We ran r²SCAN+rVV10 on the 2D heterostructure InOBr/Bi2Te2Se and found that its binding energy between the layers is 10.8 meV Å⁻², its interlayer distance d is 3.58 Å and its interfacial dipole shift is -0.0123 eV.
We ran r²SCAN+rVV10 on the 2D heterostructure Bi2Se3/InSe and found that its binding energy between the layers is 12.6 meV Å⁻², its interlayer distance d is 3.40 Å and its interfacial dipole shift is -0.00917 eV.
We ran r²SCAN+rVV10 on PtTe2 on GeSe and found that its binding energy between the layers is 21.1 meV Å⁻², its interlayer distance d is 3.33 Å and its interfacial dipole shift is -0.0155 eV.
We ran r²SCAN+rVV10 on the 2D heterostructure WTeS/WSeTe and found that its binding energy between the layers is 18.2 meV Å⁻², its interlayer distance d is 3.61 Å and its interfacial dipole shift is 0.149 eV.